Simulation summary

Within ωB97M-V//r2SCAN+rVV10, HBr adsorbed on Si(100)-(2×1), with one NH2 and one H on each dimer, and every NH2 on the same side of the row (coverage 0.85 per nm², intact) (remark: not checked against measurements; at best metastable, as a reacted form is lower in r2SCAN+rVV10) is found to have an adsorbate binding energy Eb (more negative = stronger binding) of -0.23 eV.

CH3CHC(O)CHCHCHCH(ads) → CH3CHC(O)CHCHCHC(ads) + H(ads) on the Ir(111) surface was studied in rev-vdW-DF2, where its length of the breaking C-H bond in the transition state equals 1.54 Å, its ν_imag of the transition state (magnitude, slab frozen) equals 829 1/cm, its net atomic Bader charges summed over the adsorbate in the transition state equals -0.79 e and its zero-point energy contribution to the forward activation barrier equals -0.15 eV.

Within LAK on r2SCAN geometries, an O atom (bonded to 1 In, 1 Ga and 1 Zn; 2.77 Å from the defect) at an O vacancy holding two H (charge +2; as one H on metal and a hydroxyl; the missing O was bonded to 2 Ga and 2 Zn; nearest metals Ga at 1.8 Å, Ga at 1.9 Å, Zn at 2.6 Å, Zn at 3.4 Å and Zn at 3.6 Å) in low-density a-InGaZnO4 (ρ = 5.24 g/cm³) (remark: such values missed their lab check; a learned potential made the glass; includes a lasting rearrangement of the glass) is found to have a NQCC C_Q for ¹⁷O of 5.01 MHz.

Within r²SCAN, B on Si's site next to C on Si's site in beta-Si3N4 in P63/m (charge 0, C1 symmetry, local vibrational mode: the 2nd highest of 5) (remark: may lie within the host's longitudinal optical band) is found to have a fraction of the mode's kinetic energy localized on the defect's C atom of 0.50, a squared amplitude of the normalised mass-weighted eigenvector on one N atom at a distance of 1.42 Å from the defect C of 0.13, a squared amplitude of the normalised mass-weighted eigenvector on one N atom at a distance of 1.34 Å from the defect C of 0.05, a squared amplitude of the normalised mass-weighted eigenvector on one N atom at a distance of 1.44 Å from the defect C of 0.04, a squared amplitude of the normalised mass-weighted eigenvector on one N atom at a distance of 1.56 Å from the defect B of 0.03 and a vibration angle of the defect's C atom with respect to the c-axis of 3 °.

substitutional Si_(1−x)Bi_x (Fd-3m, x = 3.12%, [Bi] = 1.5×10²¹ cm⁻³) (neutral dopants arranged periodically, fixed undoped r2SCAN cell, without spin-orbit interaction) was studied in LAK on r2SCAN geometries (remark: not checked against measurements), where its calculated forbidden energy gap of the dopant-free host equals 1.137 eV.

aminated m-HfO2(001) (3.8 bridging NH2, 3.8 bridging OH per nm²) with adsorbed H2S (adsorbed as the whole molecule, 0.95 per square nanometre) was studied in RPA+rSE@PBEsol//r2SCAN+rVV10 (remark: not checked against measurements; the surface is metastable, as it has a lower form), where its adsorbate binding energy Eb (more negative = stronger binding) equals -0.50 eV.

The etch step (*O)SiF3 + HF(g) → *OH + SiF4(g) (HF breaking the last Si-O back bond) on SiO2(101) surface in the α-cristobalite phase with a silanol number of 4.9 OH/nm² (single silanols) (lateral cell size: 1.63 nm²) was studied in HSE06-D3(BJ)//r2SCAN+rVV10 (remark: r2SCAN+rVV10 missed its lab check on barriers), where its forward barrier from the adsorbed state equals 1.25 eV, its transition state energy ETS referenced to the free reactants equals 0.70 eV and its backward activation energy Ea,b (adsorbed products as reference) equals 0.97 eV.

Within r²SCAN, CoSi2 in Fm-3m (fluorite-type structure, in biaxial tension in (100), equal strains in the plane, free along its normal) (remark: past the first instability in r2SCAN) is found to have an in-plane normal stress in the [010] direction at the highest stress (tensile positive, compressive negative) of 32.4 GPa, an in-plane normal stress perpendicular to [010] at maximum stress (tension positive) of 32.4 GPa, a smallest silicon–silicon separation at maximum stress between atoms that were neighbours at zero strain of 2.35 Å, a d_max(Si–Si) at peak stress over the neighbour pairs of the undeformed lattice of 3.29 Å, a minimum Co–Si distance at maximum stress among atoms that are neighbors in the unstrained crystal of 2.61 Å and a longest Co-Si distance at maximum stress among pairs that are neighbours in the undeformed lattice of 2.61 Å.

An In atom (neighbours O at 2.07, 2.16, 2.18, 2.23 and 2.27 Å; nearest metal In at 3.19 Å; 2.17 Å from the defect) at an O vacancy (charge +1; the missing O was bonded to 4 In; nearest metals In at 2.2 Å, In at 2.2 Å, In at 2.3 Å, In at 2.7 Å and In at 3.8 Å) in amorphous multicomponent oxide with In, Ga and Zn cations in a mole ratio of 4:1:1 was studied in LAK on r2SCAN geometries (remark: not checked against measurements; a learned potential made the glass; it may ionize in a larger cell; the isotropic part lacks core polarization; this form is never the stable one in HSE06), where its ¹¹⁵In Fermi contact hyperfine coupling equals 683 MHz, its principal ¹¹⁵In hyperfine coupling constant of least magnitude equals 662 MHz, its ¹¹⁵In HFCC (intermediate-magnitude principal component) equals 663 MHz and its largest-magnitude principal value of the ¹¹⁵In hyperfine tensor equals 724 MHz.

Within harmonic transition-state theory on r2SCAN+rVV10//rev-vdW-DF2, the reaction Mo(CH3)* → Mo* + CH3* on Mo(321) (remark: the same calculation in rev-vdW-DF2 missed its lab check on barriers; no saddle, as the path falls straight to the products) is found to have a lg(k_fwd/s⁻¹) at 200 °C of 11.9, a lg(k_fwd/s⁻¹) at 300 °C of 12.1, a lg(k_fwd/s⁻¹) at 400 °C of 12.2 and a log10 of the backward rate constant in site⁻¹ s⁻¹ at 300 °C and unit coverages of 10.3.

Within r2SCAN on r2SCAN+rVV10 geometries, one He atom in a-ZrO2 (most stable location in one simulation box, center-to-nearest-atom distance in undisturbed glass: 2.43 Å, shortest contact: He···Zr 2.48 Å) (remark: not checked against measurements; a learned potential made the glass) is found to have a solution energy (relative to the free gas, negative if bound) of 0.24 eV.

Within harmonic transition-state theory on RPBE//rev-vdW-DF2, CH3CH(CH3)NC(CH3)NC(CH2)CH3(ads) → CH3CH(CH2)NC(CH3)NC(CH2)CH3(ads) + H(ads) on the Cu(111) surface is found to have a lg(k_fwd/s⁻¹) at 200 °C of -3.1, a lg(k_fwd/s⁻¹) at 300 °C of -0.4, a lg(k_fwd/s⁻¹) at 400 °C of 1.5 and a log10 of the backward rate constant in site⁻¹ s⁻¹ at 300 °C and unit coverages of 7.1.

the aqueous cleavage of the Si-O bond of SiH(OSiH3)2-OSiH3 (a cluster model of hydrogen silsesquioxane) by OH⁻ (3 further explicit waters, etchant at 1 mol/L, associative path) was studied in ωB97M-V/C-PCM//B3LYP-D4 (remark: this method missed its lab check; the change with temperature is unreliable), where its per-bond log10 TST rate (rate in s⁻¹) for 1 M etchant at T = 80 °C equals 5.5.

the gas-phase dissociation Ge(OH)(hfac) → Ge(OH) + hfac (hfac: hexafluoroacetylacetonato) was studied in r2SCAN-D4//ωB97X-D3(BJ) (remark: not checked against measurements), where its 0 K bond dissociation energy equals 4.21 eV.

Within rev-vdW-DF2, MoS2 (4 layers, stacked AbA BcB CaC AbA) (registry given bottom first, anions in caps, symmetric dual-gate FET doping, electronic T = 300 K, frozen ions) (remark: not checked against measurements) is found to have a n_3/n_tot (layers numbered from the bottom) at electron doping n_tot = 1×10¹³ cm⁻² of 0.23, a n_4/n_tot (layers numbered from the bottom) at electron doping n_tot = 1×10¹³ cm⁻² of 0.07, a n_1/n_tot (layers numbered from the bottom) at electron doping n_tot = 3×10¹³ cm⁻² of 0.34, a n_2/n_tot (layers numbered from the bottom) at electron doping n_tot = 3×10¹³ cm⁻² of 0.29, a n_3/n_tot (layers numbered from the bottom) at electron doping n_tot = 3×10¹³ cm⁻² of 0.23 and a n_4/n_tot (layers numbered from the bottom) at electron doping n_tot = 3×10¹³ cm⁻² of 0.15.

Within B2GP-PLYP-D3(BJ)//ωB97X-D3(BJ), the gas-phase dissociative electron attachment e⁻ + MoCpMe2 → MoCpMe + CH3⁻ (remark: not checked against measurements; a ground state's spin is unsure) is found to have a thermodynamic threshold (T = 0 K) of 2.28 eV.